Crystal  Symmetry  Functional  Result
K<sub>3</sub>Co<sub>2</sub>O<sub>4</sub>  C2/c, No. 15  r²SCAN+U  electron density-of-states effective mass 3.7 m_0; effective conduction band density of states (300 K) 1.8e+20 cm^-3; separation between the lowest conduction band and the next one of the same spin 0.17 eV; energy of the opposite-spin conduction band minimum above the CBM 0.06 eV; effective mass (holes) 4.8 m_0; hole density-of-states effective mass 4.9 m_0
CaScTe2  R-3m  r²SCAN+rVV10  average Bader volume of Ca 14.4 Å³; average Bader volume of Sc 12.8 Å³; average Bader volume of Te 42.5 Å³